Simulation summary

crystal; space group; method; E_form [eV/atom]
TaNbW2Ru4Co8; No. 107; r²SCAN; 0.0
Ba3SrSn2O8; No. 38; SevenNet-0 (machine-learned potential); -2.4